Simulation summary

[diffusion Monte Carlo on cohesion (with LDA's fixed nodes)] chalcopyrite MgSiP2: cohesive energy by diffusion Monte Carlo = 3.777 eV per atom
[hybrid DFT (HSE06)] BaMgFe4O7 in Cc: energy of formation = -2.02 eV/atom
[hybrid DFT (HSE06)] IrSnTe in P21/c, #14: computed least direct gap = 1.19 eV
[DFT (r2SCAN)] MgHfO3 in R3c, (01-15) surface: surface energy = 1.90 J/m2
[r2SCANh] Mn3NiY4O12 in P-1, #2: net moment = 0.65 μB/atom
[DFT (r2SCAN)] antiperovskite InTi3C in Pm-3m, #221: net moment = 0.00 μB/atom
[DFT-PBEsol] MAX-phase GaTi2N: energy of formation = -1.34 eV/atom
[r2SCAN+DMFT at 600 K with a fixed double counting] Sn4Mn4La3 in Immm, #71: magnetic ions' share of the states at the poorer edge of the gap by DMFT, taken as 0 if there is no gap or a wide band sets it = 0.00 %, mean lasting moment of the Mn atoms by DMFT = 3.73 μB
[hybrid DFT (HSE06)] CdCu2GeTe2S2 in C2, #5: computed band gap = 1.13 eV
[DFT (r2SCAN)] ZrMn4P2 in P42/mnm: bulk modulus = 124 GPa
[r2SCAN0] Ba3P6O6N8 in P-3, #147: computed least direct gap = 7.17 eV, density = 4.49 g/cm³, energy above competing phases = -68 meV/atom
[DFT (r2SCAN)] OsLa2LiO6 in P21/c, #14: bulk modulus = 106 GPa
[DFT (r2SCAN)] Ca2Si5N8 in Cc, #9: bulk modulus = 175 GPa
[r2SCAN+U] V2TiO4 in C2/m, #12: net moment = 0.00 μB/atom
[DFT (r2SCAN)] Ti5HfN5(010) surface in C2/m, #12: work function = 2.69 eV
[DFT (r2SCAN)] SiN2(100) surface in Pa-3, #205: surface energy = 2.50 J/m2